crystal, symmetry, case, method, remark, result
amorphous In-Zn mixed oxide with a molar In-to-Zn ratio of 1:1, -, "In atom (neighbours O at 2.08, 2.12, 2.19, 2.21, 2.37 and 2.61 Å; nearest metal Zn at 2.96 Å; 5.15 Å from the defect) at an O vacancy (charge +1; the missing O was bonded to 3 In and 1 Zn; nearest metals In at 2.1 Å, In at 2.5 Å, Zn at 2.6 Å, In at 2.9 Å and Zn at 3.4 Å)", r2SCAN, a learned potential made the glass; it may ionize in a larger cell; this form is never the stable one in HSE06, s-channel spin population in the atom's projector augmented-wave sphere 0.006 electrons; p contribution to the atom's net spin in its projector augmented-wave (PAW) sphere 0.004 electrons; d-orbital spin population in the atom's PAW sphere 0.001 electrons
β-SiC, -, "Pb-on-C substitution (Pb_C), neutral", HSE06 (partly with r²SCAN force constants) + T-matrix and Boltzmann transport, "the same calculation in r2SCAN missed its lab check; rough, as it's largely extrapolated to long waves", phononic thermal conductivity at 300 K with 1 × 10²¹ defects per cubic centimetre 38.0 W m⁻¹ K⁻¹
TaC, Fm-3m, "randomly distributed substitutional S on C sites, 12.0 per 100 lattice sites, or 24% of the C sites", r²SCAN on PBEsol geometries, -, approximate Ta share of the projected DOS at the Fermi level 88 %; approximate C share of the projected DOS at the Fermi level 9 %; approximate S share of the projected DOS at the Fermi level 3 %
gaseous LuO, -, name: lutetium monoxide, ωB97M-V//ωB97X-D3(BJ), not checked against measurements, ionisation energy (vertical) 6.77 eV; ionization energy (adiabatic) 6.74 eV; vertical electron affinity 1.63 eV; EA_ad 1.68 eV; negative-ion vertical detachment energy 1.71 eV
amorphous indium gallium zinc oxide with an atomic ratio of In:Ga:Zn = 10:1:1, -, "In atom (with a share of the trapped electrons; neighbours O at 2.06, 2.15, 2.30 and 2.40 Å; H at 1.75 Å; nearest metal Ga at 3.24 Å; 1.75 Å from the defect) at an O vacancy holding one H (charge -1; as H on metal; the missing O was bonded to 3 In; nearest metals Ga at 1.6 Å, In at 2.1 Å, In at 2.1 Å, In at 2.2 Å and In at 3.9 Å)", r2SCAN, "a learned potential made the glass; it may ionize in a larger cell; metals trap two of the electrons, and in HSE06 such forms are almost never as stable as charge +1", defect-induced increase in the s-electron population of the atom's sphere 0.11
amorphous InGaZnO4 generated with a cooling rate of 270 K/ps, -, "O atom (bonded to 1 In, 2 Ga and 1 Zn; 3.01 Å from the defect) at an O vacancy holding one H (charge -1; as H on metal; the missing O was bonded to 2 In and 1 Ga; nearest metals In at 1.8 Å, Ga at 2.1 Å, In at 2.4 Å, In at 3.5 Å and Ga at 3.5 Å)", r2SCAN, "not checked against measurements; a learned potential made the glass; it may ionize in a larger cell; metals trap two of the electrons, and in HSE06 such forms are almost never as stable as charge +1; without the cell's charged background, about 0.2 eV higher per unit of positive charge; with the core hole its sign may differ", "ΔE_B(O 1s, initial state) with respect to the pristine-film O average 0.29 eV; initial-state O 1s core-level binding energy shift relative to the same atom in the defect-free structure -0.29 eV"
"substrate-free ZrO2 film with a thickness of 8 cation layers, cut parallel to the (011) plane of the polar Pca21 crystal", -, "polar axis c, with 1 NH3 taken up on each face per 38 Å² cell", r²SCAN+rVV10, not checked against measurements; it may have no barrier to the lower form; sensitive to the arrangement of H; only metastable; the k-mesh can miss a band edge, "χ (bulk CBM, P⁺ surface) 1.19 eV; bulk-referenced electron affinity (negative polarization face) 3.13 eV"
TiTaN2, I41/amd, "Mo-on-Ta substitution (Mo_Ta), an ordered alloy", optB86b-vdW on r²SCAN geometries, not checked against measurements, "Mo impurity formation energy, referenced to bulk Mo and bulk Ta 1.60 eV"
gas-phase reaction GePh4 → GePh3 + Ph, -, -, PBE0-D3(BJ), not checked against measurements, bond-breaking enthalpy at 298 K 363.3 kJ/mol; reaction entropy at 298 K and 1 bar 201 J/(mol K)
"SiH4/C54-TiSi2(111) (Si termination, Cl precoverage 10.3 nm⁻²)", -, 1.36 nm² cell, optB88-vdW//rev-vdW-DF2, the same calculation in rev-vdW-DF2 missed its lab check on clean surfaces; the surface itself rearranges; the layer rearranges into a lower form than its reference; the layer has a lower arrangement that the search missed; may include a further rebuilding of the surface, adsorption energy E_ads (negative = bound) -0.27 eV
gas-phase dissociative electron attachment e⁻ + ScCl2(NHMe) → ScCl(NHMe)⁻ + Cl, -, -, PBE0-D3(BJ)//ωB97X-D3(BJ), not checked against measurements, reaction threshold energy from thermochemistry at 0 K 4.44 eV
amorphous In-Ga-Zn oxide (In:Ga:Zn = 1:1:4), -, "Zn atom (bonded to 4 O; 3.90 Å from the defect) at an O vacancy (charge 0; the missing O was bonded to 1 In, 1 Ga and 1 Zn; nearest metals Ga at 1.4 Å, Zn at 1.5 Å, In at 2.8 Å, Ga at 3.3 Å and Zn at 3.5 Å)", LAK on r²SCAN geometries, such values missed their lab check; a learned potential made the glass, C_Q(⁶⁷Zn) -15.8 MHz
an extra Co atom in amorphous CaMgSi2O6, -, "charge +1, Fermi level at mid-gap, mean over cells' lowest sites", HSE06 on r²SCAN geometries, not checked against measurements; a learned potential made the glass; the glass settled further in some cells, solution energy relative to an isolated Co atom -2.65 eV
perovskite modification of LaAlO3, -, "(110) film at -2% biaxial strain, space group Imma, pseudocubic axes a ≤ b", LDA, the same calculation in PBEsol on the r2SCAN+rVV10 structure missed its lab check, ion-clamped dielectric constant in the a direction 4.79; clamped-ion permittivity along the b axis 4.79; high-frequency dielectric constant along c 4.71
Zr5InPb3, P63/mcm, r2SCAN structure, LAK, -, "resistivity–mean free path product for transport along a, constant-λ approximation 36.9 ×10⁻¹⁶ Ω m²; ρ₀λ product along c (constant mean free path approximation) 14.8 ×10⁻¹⁶ Ω m²; ρ_0λ from the directionally averaged conductivity in the constant-mean-free-path approximation 24.7 ×10⁻¹⁶ Ω m²"
metal-insulator-metal stack of monoclinic (010) ZrO2 with (001) TiN electrodes and an additional oxygen dose of 5.5 × 10¹⁴ atoms/cm², -, Ti atom (bonded to 1 O at 1.97 Å and 5 N at 2.08 to 2.18 Å; 4.2 Å from the defect's centre; in the electrode's outer plane) at H on O's site (2.0 Å into the monoclinic ZrO2(010) from the electrode's outer plane) in a stack, PBEsol ΔSCF on r²SCAN geometries, atoms' shifts narrowly missed their lab check; one small model of the interface; includes a wider rearrangement of the stack; atoms move off their sites, Ti 2p BE shift vs. the same atom without the defect -0.54 eV; initial-state contribution to the Ti 2p core-level shift relative to the same atom without the defect -0.48 eV; core-hole screening contribution to the Ti 2p shift with respect to the same atom in the absence of the defect -0.06 eV